An In atom (bonded to 6 O; to 5 O without the defect; 4.00 Å from the defect) at an O vacancy holding one H (charge -1; as H on metal; the missing O was bonded to 3 In; nearest metals In at 2.1 Å, In at 2.2 Å, In at 2.3 Å, In at 2.6 Å and In at 3.6 Å) in a-InGaZnO (In:Ga:Zn = 10:1:1) was studied in HSE06 on r2SCAN geometries (remark: such values missed their lab check, which had only other elements; a learned potential made the glass; it may ionize in a larger cell; metals trap two of the electrons, and in HSE06 such forms are almost never as stable as charge +1), where its indium-115 quadrupolar coupling C_Q equals 248 MHz. Within HSE06 on r2SCAN geometries, an In atom (with a share of the trapped electrons; neighbours O at 2.24, 2.32, 2.33 and 2.45 Å; nearest metal Ga at 3.06 Å; 3.96 Å from the defect) at an O vacancy holding one H (charge -1; as H on metal; the missing O was bonded to 2 In and 1 Ga; nearest metals Ga at 2.1 Å, Ga at 2.3 Å, In at 2.6 Å, In at 2.8 Å and In at 3.5 Å) in amorphous InGaZnO4 (a-InGaZnO4) (remark: such values missed their lab check, which had only other elements; a learned potential made the glass; it may ionize in a larger cell; metals trap two of the electrons, and in HSE06 such forms are almost never as stable as charge +1) is found to have an indium-115 quadrupolar coupling C_Q of -168 MHz and an EFG asymmetry parameter η of 0.29. An In atom (bonded to 5 O; 3.74 Å from the defect) at an O vacancy (charge 0; the missing O was bonded to 3 In; nearest metals In at 1.5 Å, In at 1.9 Å, In at 2.9 Å, In at 3.5 Å and In at 3.7 Å) in a-InGaZnO (In:Ga:Zn = 4:1:1) was studied in r2SCAN (remark: such values missed their lab check, which had only other elements; a learned potential made the glass; the structure isn't a minimum in HSE06), where its indium-115 quadrupolar coupling C_Q equals 155 MHz and its EFG asymmetry parameter η equals 0.72. Within HSE06 on r2SCAN geometries, an In atom (neighbours O at 2.08, 2.17, 2.24, 2.30 and 2.62 Å; H at 1.81 Å; nearest metal In at 3.21 Å; 1.81 Å from the defect) at an O vacancy holding one H (charge +1; as H on metal; the missing O was bonded to 4 In; nearest metals In at 2.0 Å, In at 2.5 Å, In at 2.6 Å, In at 3.0 Å and In at 3.7 Å) in amorphous In2O3 (a-In2O3) (remark: such values missed their lab check, which had only other elements; a learned potential made the glass) is found to have an indium-115 quadrupolar coupling C_Q of 285 MHz and an EFG asymmetry parameter η of 0.66.